We ran r2SCAN on Sc3Mg3Ag2 in Pmmm and found that its density of states at the Fermi energy is 0.66 per eV per atom. We ran r2SCAN on monoclinic AgCa8Pt2 in Cm and found that its density of states at the Fermi energy is 0.72 per eV per atom. We ran r2SCAN+rVV10 on monoclinic MnTe6V2 in C2/m and found that its density of states at the Fermi energy is 0.46 per eV per atom. When orthorhombic InPdZn in Cmcm is calculated with r2SCAN, the density of states at the Fermi energy is 0.27 per eV per atom. When trigonal In2Pd2Zn in P-3m1 is calculated with r2SCAN, the density of states at the Fermi energy is 0.29 per eV per atom. When monoclinic AgCrRbTe3 in P21/m is calculated with r2SCAN+rVV10, the density of states at the Fermi energy is 0.28 per eV per atom. We ran r2SCAN on tetragonal LaMgPdSi2 in I-4m2 and found that its density of states at the Fermi energy is 0.25 per eV per atom. When tetragonal Cu2Pd9V in P4/mmm is calculated with r2SCAN, the density of states at the Fermi energy is 1.05 per eV per atom.